Simulation summary

Compound  Space group  System  Functional  Remark  Result
tetragonal Ga₄Sb₂SnTe  I4̄2m  -  r²SCAN0+SOC  -  theoretical widest gap near the Fermi level 1.231 eV; theoretical gap between filled and empty levels 1.231 eV
tetragonal AgIn₄Mg₅(110) slab  P4/mmm  6.9 Å thick  r²SCAN  -  surface energy 0.70 J/m2
orthorhombic CMo₂(010) slab  Pnnm  13.0 Å thick  r²SCAN+SOC  -  density of states within about 0.2 eV of the Fermi level 0.620 states/eV per atom
W4S7Te  Pm  I substituting for S (site 6 of 7), 1 in 28  BEEF-vdW  -  theoretical widest gap near the Fermi level 0.718 eV; theoretical gap between filled and empty levels 0.000 eV
tetragonal Ta₂W  I4/mmm  -  GGA-PBEsol  -  density of states within about 0.2 eV of the Fermi level 0.910 states/eV per atom; mean Fermi velocity 5.471 10⁵ m/s
monoclinic ordered Sc₀.₈₇₅Al₀.₁₂₅N  P2/m  C_N (site 3 of 4), 1/16 substitution  HSE06  doubtful: it includes the strain energy of another functional's geometry  substitution energy 4.53 eV
Ti2NbIn  P4/mmm  (110) surface, 7.1 Å film  r²SCAN+SOC  -  density of states within about 0.2 eV of the Fermi level 1.239 states/eV per atom
trigonal Ga₂SrYZn₂  P3̄m1  -  HSE06  doubtful: it includes the strain energy of another functional's geometry  formation energy -0.54 eV/atom
tetragonal MnPt₂Zr(100) slab  I4/mmm  12.0 Å thick  r²SCAN  -  work function 4.15 eV
tetragonal AgMg₄Y₅  P4/mmm  neutral V_Y (site 2 of 3), 40-atom simulation cell  LDA  -  density of states within about 0.4 eV of the Fermi level 1.063 states/eV per atom
monoclinic Be₃Hg₂Se₃Te₂  Cm  -  HSE06  -  theoretical band gap 1.23 eV
monoclinic Br₄MnPb  P2/m  ultrathin sheet, 1L  LDA  -  electron affinity 4.20 eV
tetragonal Co₂Fe₃(110) slab  P4/mmm  4.0 Å thick  GGA-PBEsol  -  density of states within about 0.2 eV of the Fermi level 0.947 states/eV per atom; largest spin moment on one atom 2.827 μB
orthorhombic MgPtSi  Pnma  Sb_Si, 1/16 substitution  r²SCAN  -  lattice constant a 6.580 Å; lattice constant b 4.122 Å; lattice constant c 7.215 Å; mean distance from the doped site to its 4 nearest neighbours 2.722 Å; change in volume per atom 1.901 %
monoclinic HgSe₃Zn₂(010) slab  Cc  6.2 Å thick  HSE03  -  theoretical band gap 2.11 eV
Hf2Ta2C3  C2/m  -  r²SCAN+SOC  -  formation energy -0.93 eV/atom